First-principles data

[harmonic transition-state theory on optB88-vdW//rev-vdW-DF2] the reaction SiH2I2* → SiHI2* + H* on Co/Si-terminated CoSi(100) precovered with 20.5 Co per nm², 1.17 nm² cell (remark: the same calculation in rev-vdW-DF2 missed its lab check on clean surfaces' barriers; an adsorbed state may be short-lived; it may split as it lands; the saddle is mainly another motion than the bond's breaking; further bonds break past the saddle): log10 k_fwd (s⁻¹) at 200 °C = 11.8, log10 k_fwd (s⁻¹) at 300 °C = 12.0, log10 k_fwd (s⁻¹) at 400 °C = 12.1